At the rev-vdW-DF2 level, CH2CH(CH2)OH* on Ir(111) shows a closest C(ads)–Ir(surf) contact of 2.12 angstrom, a closest O(ads)–Ir(surf) contact of 2.20 angstrom, a C-C bond length of the adsorbed species of 1.51 angstrom and a length of the C–O bond in the adsorbed state of 1.49 angstrom.